Compound & Symmetry & Functional & Remark & net magnetization [μ_B/atom] \\
\hline
orthorhombic Y$_{2}$MnSbO$_{7}$ & Imma & r2SCAN & - & 0.0 \\
Sr16Mn7SnMo8O48 & P-1 & r2SCAN+U & the magnetic order is undecided & 0.0 \\